RPBE//r²SCAN+rVV10 predicts that the reaction Ga(CH3)2* + H* → GaCH3* + CH4(g) (elimination from an adsorbed fragment; the group's CH3 leaves with the other site's H) at two bonded surface atoms (Ge-Ga(CH3)2 and Ge-H) on otherwise passivated Si(110):H surface (1.25 nm² cell) (remark: not checked against measurements) has a ΔE$_{rxn}$ (to separated products) of 0.23 eV, a reaction energy to separated products at the most favourable site found of 0.17 eV, a ΔE$_{rxn}$ to the adsorbed products, prior to product desorption of 0.32 eV and an energy change on desorption of the product molecule (adsorbed → gas) of -0.10 eV.